Crystal; Space group; Case; Functional; Remark; Result
RuRh; P-3m1, #164; -; GGA-PBE; -; "density of states within about 0.2 eV of the Fermi level 1.073 states/eV per atom; mean Fermi velocity 4.329 10⁵ m/s; Drude plasma energy (mean over directions) 7.270 eV; Drude plasma energy (in the basal plane) 7.736 eV; Drude plasma energy (along c) 6.236 eV; resistivity times mean free path, ρλ (mean over directions) 5.060 10⁻¹⁶ Ω m²"
TiLi2Al; Fm-3m, #225; -; WC; -; "density of states within about 0.2 eV of the Fermi level 0.571 states/eV per atom; mean Fermi velocity 3.406 10⁵ m/s"
HfZr2CN2; Imm2, #44; +3.6% shear, axes [010] and [100]; revPBE; -; density of states within about 0.2 eV of the Fermi level 0.277 states/eV per atom
MoAg6; Fm-3m, #225; -; WC; -; "density of states within about 0.2 eV of the Fermi level 0.512 states/eV per atom; spin polarisation near the Fermi level -7.28 %; largest spin moment on one atom 2.627 μB"
Y2MnAlO6; R-3; on the lattice of La2MnAlO6; GGA-PBE; -; "density of states within about 0.2 eV of the Fermi level 0.420 states/eV per atom; spin polarisation near the Fermi level 100 %; largest spin moment on one atom 3.640 μB"
LaBiFe2O6; R3, #146; FM spin arrangement; GGA-PBEsol; -; "density of states within about 0.2 eV of the Fermi level 0.424 states/eV per atom; spin polarisation near the Fermi level -99.64 %; largest spin moment on one atom 3.251 μB"
BaPtSi3; I4mm, #107; -1.5% [001] uniaxial strain; r²SCAN; -; "density of states within about 0.2 eV of the Fermi level 0.336 states/eV per atom; energy relative to the unstrained cell 2.054 meV/atom; uniaxial stress, positive in tension -2.014 GPa"
BaPd2P2; P4/mmm, #123; -; r²SCAN; -; density of states within about 0.2 eV of the Fermi level 0.234 states/eV per atom
TaW2Mo3; Pm, #6; -; GGA-PBE; -; density of states within about 0.2 eV of the Fermi level 0.452 states/eV per atom
NaSn2As2; R-3m, #166; +2.4% [1-100] uniaxial strain; PW91; -; "density of states within about 0.2 eV of the Fermi level 0.282 states/eV per atom; energy relative to the unstrained cell 1.504 meV/atom; uniaxial stress, positive in tension 0.857 GPa"
TiCoNiSi3; R3m, #160; +2% biaxial (0001) strain at constant perpendicular cell length; revTPSS; -; density of states within about 0.2 eV of the Fermi level 0.465 states/eV per atom
SnZnO2; C2/m, #12; -; r²SCAN; -; density of states within about 0.2 eV of the Fermi level 0.109 states/eV per atom
B1 CrN; -; -3% [111] uniaxial strain; GGA-PBEsol; "not the ground state; doubtful: the average over energy may be far from the value at the Fermi level itself, and can even change the other way"; density of states within about 0.2 eV of the Fermi level 1.133 states/eV per atom
Ta3MoSe8; -; sheet; GGA-PBEsol; -; density of states within about 0.2 eV of the Fermi level 0.227 states/eV per atom
PtPdSi; P3m1; +4.5% shear strain between [1-100] and [0001]; GGA-PBEsol; -; density of states within about 0.2 eV of the Fermi level 0.281 states/eV per atom
In2AlNAs2; Cm, #8; -; GGA-PBE; -; density of states within about 0.2 eV of the Fermi level 0.029 states/eV per atom
ZrSiCSn; Pmm2, #25; -; GGA-PBE; -; "density of states within about 0.2 eV of the Fermi level 0.695 states/eV per atom; mean Fermi velocity 3.360 10⁵ m/s"
Ti3NiSi4; Pm, #6; -; GGA-PBEsol; -; density of states within about 0.2 eV of the Fermi level 0.478 states/eV per atom
YPb3; Pm-3m, #221; -; GGA-PBE; doubtful; "density of states within about 0.2 eV of the Fermi level 0.572 states/eV per atom; mean Fermi velocity 5.785 10⁵ m/s"
TiTe2; -; sheet; GGA-PBEsol; -; density of states within about 0.2 eV of the Fermi level 0.498 states/eV per atom
LaYNi2S6; P4/mmm, #123; -; GGA-PBEsol; -; density of states within about 0.2 eV of the Fermi level 0.570 states/eV per atom
Ni3Pd; Pmmn, #59; spin-restricted; GGA-PBE; -; "density of states within about 0.2 eV of the Fermi level 3.166 states/eV per atom; energy relative to the ferromagnetic start 82.73 meV per Ni atom"
ZrTaSe4; P-3m1; -; PBE+D3(BJ); -; "density of states within about 0.2 eV of the Fermi level 0.431 states/eV per atom; Drude plasma energy (mean over directions) 3.239 eV; Drude plasma energy (in the basal plane) 3.931 eV; Drude plasma energy (along c) 0.756 eV; resistivity times mean free path, ρλ (mean over directions) 22.40 10⁻¹⁶ Ω m²; resistivity times mean free path, ρλ (in the basal plane) 15.20 10⁻¹⁶ Ω m²"
MnCoNi6; P4/mmm, #123; -; PW91; -; "density of states within about 0.2 eV of the Fermi level 1.146 states/eV per atom; spin polarisation near the Fermi level -61.15 %; largest spin moment on one atom 3.194 μB"
HfZr2AlN4; Pmm2; -; MS2; -; density of states within about 0.2 eV of the Fermi level 0.248 states/eV per atom
AuTe2I; Pmma, #51; +2.4% biaxial (001) strain at constant perpendicular cell length; GGA-PBE; doubtful; density of states within about 0.2 eV of the Fermi level 0.160 states/eV per atom
TaW; Cmmm; -; RPBE; -; "density of states within about 0.2 eV of the Fermi level 0.789 states/eV per atom; mean Fermi velocity 6.067 10⁵ m/s"
CsCl-type PdMg; -; -; GGA-PBEsol; -; "density of states within about 0.2 eV of the Fermi level 0.432 states/eV per atom; mean Fermi velocity 6.402 10⁵ m/s"
Ir3Ni3GeSi2; P-6, #174; -2.25% biaxial (0001) strain at constant perpendicular cell length; GGA-PBE; -; "density of states within about 0.2 eV of the Fermi level 0.519 states/eV per atom; energy relative to the unstrained cell 20.02 meV/atom; mean in-plane stress, positive in tension -11.84 GPa"
B2 MgLi; -; -; GGA-PBEsol; -; "density of states within about 0.2 eV of the Fermi level 0.415 states/eV per atom; mean Fermi velocity 9.180 10⁵ m/s"
Nb3RuCN2; I4mm, #107; 2 GPa; LAK; -; density of states within about 0.2 eV of the Fermi level 0.516 states/eV per atom
CsCl-type RuSi; -; -; GGA-PBEsol; doubtful; density of states within about 0.2 eV of the Fermi level 0.135 states/eV per atom